compound	symmetry	system	functional	¹⁷O isotropic hyperfine coupling constant [MHz]	anisotropic ¹⁷O hyperfine coupling constant b (A∥ = a + 2b) [MHz]	¹⁷O quadrupole coupling constant [MHz]	Voronoi atomic spin population ρ [electrons]
monoclinic HfO2	P21/c	Rh on Hf's site, charge +1, spin 1, about C1 symmetry, nucleus: O with 1 Rh at 1.90 Å and 2 Hf at 2.09 to 2.17 Å, 1.9 Å from the atom with the most spin	DD-PBE0 on HSE06 geometries	-6.30	-11.6	-6.44	0.125